Simulation summary

thortveitite-type In<sub>2</sub>Ge<sub>2</sub>O<sub>7</sub> [C2/m], Ga<sub>Ge</sub>, 1 in 6
functional: PBEsol
net spin moment of the cell: 1 μB
largest spin moment on one atom: 0.279 μB

WVS3Se [P3m1], neutral Se vacancy, 24-atom cell
functional: PBE+D3(BJ)
mean outward shift of the defect site's first shell of neighbours: -0.054 Å
largest shift of a host atom: 0.074 Å

cubic Cu<sub>7</sub>AuAg<sub>4</sub>Sn<sub>4</sub> [P-43m]
functional: PBEsol
formation energy: 0.03 eV/atom

wurtzite AlN
functional: HSE06@PBE
calculated widest gap near the Fermi level: 5.323 eV
calculated gap between filled and empty levels: 5.323 eV
lab value: band gap = 5.9 eV

rhombohedral InGaO<sub>3</sub> [R3c], (11-20) facet, 5.3 Å film
functional: PBE
calculated smallest direct gap: 1.492 eV
lab value: bulk InGaO3 (β-Ga2O3 type, C2/m): band gap = 3.3 eV (approximate)

rhombohedral Ru<sub>4</sub>Co<sub>3</sub> [R-3m]
functional: PBEsol
formation energy: 0.20 eV/atom

Au6AsPS6 [R3]
functional: LDA
hole mass (harmonic mean over directions): 0.925 m_e

tetragonal ScSnSe<sub>2</sub>I [I-4m2], (1 0 0) facet, 4.5 Å film
functional: PBE
calculated smallest direct gap: 1.668 eV

In3Ga4AlP8 [Pm], Zn substituting for Ga (site 2 of 4), 1 in 8
functional: r2SCAN+D3(BJ)
calculated widest gap near the Fermi level: 1.482 eV
calculated gap between filled and empty levels: 0.000 eV

Hg2SSe [P3m1], (11-20) surface, 6.5 Å film
functional: PBE+D4
ionization energy: 5.73 eV

hexagonal Co<sub>3</sub>Ge<sub>2</sub> [P-6m2], (11-20) facet, 7.8 Å film
functional: r2SCAN+rVV10
net magnetic moment: 0.70 μB/atom

Ni4TiSiO8 [F-43m]
functional: r2SCAN+rVV10
largest spin moment on one atom: 1.631 μB

Chevrel-phase Mo<sub>6</sub>TlSe<sub>8</sub>, Br<sub>Se</sub> (3-fold site), 1 in 16
functional: SCAN
density of states within about 0.4 eV of the Fermi level: 0.415 states/eV per atom

trigonal Al<sub>5</sub>GaN<sub>4</sub>AsP [P3]
functional: PBE+D3
calculated band gap: 0.59 eV

ZrS2, sheet
functional: LDA
ionization energy: 6.63 eV

w-BN [P6<sub>3</sub>mc]
functional: r2SCAN
highest zone-centre vibration of the computed cell: 1145 cm⁻¹